Calculated properties

| Crystal | Space group | Case | Method | Mean radial shift ⟨Δr⟩ of the defect's first neighbours (negative if inward) [Å] | Maximum host-atom displacement Δr_max [Å] |
|---|---|---|---|---|---|
| Ti2WNb2C5 | No. 160 | neutral vacant Ti site (site 2 of 2), 40 atoms per supercell | DFT (r2SCAN) | 0.057 | 0.159 |